Simulation summary

We ran r²SCAN on a (110) slab of CaY₄Rh₅ (space group P4/mmm, No. 123) (7.2 Å film) and found that its mean nearest-neighbour (NN) spacing is 2.854 Å, its z_max − z_min of the slab's atomic positions is 5.092 Å and its minimum interatomic distance is 2.707 Å. We ran r²SCAN on a (112̄0) slab of SrCuP (space group P6̄m2, No. 187) (18.2 Å film) and found that its mean nearest-neighbour (NN) spacing is 2.559 Å, its z_max − z_min of the slab's atomic positions is 16.49 Å and its minimum interatomic distance is 2.215 Å. When a (101̄0) slab of SrCa₂O₃ (space group P3̄m1, No. 164) (6.0 Å film) is calculated with HSE, the mean nearest-neighbour (NN) spacing is 2.202 Å, the z_max − z_min of the slab's atomic positions is 4.681 Å and the minimum interatomic distance is 2.134 Å. When the (010) surface of Tl3ClBr2 (space group Immm) (13.0 Å film) is calculated with HSE, the mean nearest-neighbour (NN) spacing is 3.107 Å, the z_max − z_min of the slab's atomic positions is 10.11 Å and the minimum interatomic distance is 2.993 Å. We ran HSE on a (001) slab of RbKS (space group Pnma, No. 62) (9.4 Å film) and found that its mean nearest-neighbour (NN) spacing is 3.114 Å, its z_max − z_min of the slab's atomic positions is 7.998 Å and its minimum interatomic distance is 3.042 Å. We ran r²SCAN on a (101̄1) slab of NiCu (space group R3̄m, No. 166) (8.5 Å film) and found that its mean nearest-neighbour (NN) spacing is 2.431 Å, its z_max − z_min of the slab's atomic positions is 7.923 Å and its minimum interatomic distance is 2.387 Å. We ran r2SCAN+rVV10 on a sheet of LiSnBr3 (space group Cmc21) (1 layer) and found that its mean nearest-neighbour (NN) spacing is 2.555 Å, its vertical height h between the lowest and highest atoms is 8.250 Å, its a-axis lattice constant is 4.270 Å and its b lattice parameter is 6.661 Å. We ran r²SCAN on a (101̄0) slab of La₂BiS (space group R3̄m, No. 166) (7.6 Å film) and found that its mean nearest-neighbour (NN) spacing is 2.949 Å, its z_max − z_min of the slab's atomic positions is 7.248 Å and its minimum interatomic distance is 2.765 Å. We ran r²SCAN on a (100) slab of BaScAu (space group P4/nmm, No. 129) (7.2 Å film) and found that its mean nearest-neighbour (NN) spacing is 2.906 Å, its z_max − z_min of the slab's atomic positions is 5.596 Å and its minimum interatomic distance is 2.678 Å. When a (112̄0) slab of KCdSbCl₆ (space group P312, No. 149) (6.8 Å film) is calculated with r²SCAN, the mean nearest-neighbour (NN) spacing is 2.514 Å, the z_max − z_min of the slab's atomic positions is 5.912 Å and the minimum interatomic distance is 2.384 Å. We ran r²SCAN on a (010) slab of Ta₃V₂Mo₃ (space group Immm, No. 71) (9.0 Å film) and found that its mean nearest-neighbour (NN) spacing is 2.637 Å, its z_max − z_min of the slab's atomic positions is 6.772 Å and its minimum interatomic distance is 2.526 Å. We ran r²SCAN on a (001) slab of NbPt₈ (space group I4/mmm, No. 139) (7.8 Å film) and found that its mean nearest-neighbour (NN) spacing is 2.692 Å, its z_max − z_min of the slab's atomic positions is 5.867 Å and its minimum interatomic distance is 2.656 Å.